crystal & space group & functional & remark & highest Γ-point phonon frequency [1/cm] \\
\hline
CsLi$_{2}$YF$_{6}$ & Fm$\bar{3}$m & HSE06 hybrid DFT & without LO-TO splitting & 452 \\
LiTaO2 & P63/mmc & r2SCAN meta-GGA & without LO-TO splitting & 694 \\
GaAlCl$_{4}$ & P4/n & r2SCAN+D4 & without LO-TO splitting & 497 \\
CuCNO & Cmcm & r2SCAN+rVV10 & without LO-TO splitting & 2148 \\